We ran r²SCAN on Rb8WMo8Sb6TeO48 (space group #5) and found that its mean atomic volume is 15.5 Å^3/atom.